First-principles data

Crystal & System & Method & Remark & Work function difference (coated minus uncoated) [eV] \\
\hline
unmodified copper (100) & ordered monolayer of the thiol C4H10S (R-SH → RS* + ½ H2, R = butyl), molecules packed at 3.94 per nm², 1 to a cell & optB88-vdW on rev-vdW-DF2 geometries & this kind of calculation missed its lab check; without the metal adatoms that real thiolates bind; such changes were mostly too negative; noisy by about 0.05 eV & -1.59 \\